Computed values

formula	space group	case	functional	r2SCAN+U-derived photon energy of Mn(II) emission [eV]
Sr8Zn4Ta3SbO20F4	P1	-	r2SCAN+U, scaled to measurement	1.71
Zn3Ca3Te2O12	Ia-3d	ion: Mn2+, site: Ca	r2SCAN+U, scaled to measurement	1.99
InZnMg2LiO5	Cm	ion: Mn2+, site: Mg	r2SCAN+U, scaled to measurement	1.73
ordered Mg0.5Zn0.5I2	Pnma	ion: Mn2+	r2SCAN+U, scaled to measurement	1.84
warwickite MgScO4B	-	-	r2SCAN+U, scaled to measurement	1.85
titanite-type AlCaSiO4F	-	-	r2SCAN+U, scaled to measurement	1.97
HgMg2S2Br2	C2/m	-	r2SCAN+U, scaled to measurement	1.72
Ga2ZnCaBaGeO8	Pc	-	r2SCAN+U, scaled to measurement	2.33
Ta2Ca4O9	P-3c1	-	r2SCAN+U, scaled to measurement	1.98
VBiCa2O6	Cmc2_1	-	r2SCAN+U, scaled to measurement	1.84
Al2Mg13O16	R-3m	-	r2SCAN+U, scaled to measurement	1.84
SrCs2Br4	Cmce	-	r2SCAN+U, scaled to measurement	2.15
Zn7Mg13Sb4O28F4	I-42m	ion: Mn2+, site: Mg	r2SCAN+U, scaled to measurement	2.66
CaCd(AsO4)(OH)	Pnnm	-	r2SCAN+U, scaled to measurement	1.80
CdSrB8O14	Pm	ion: Mn2+, site: Cd	r2SCAN+U, scaled to measurement	2.37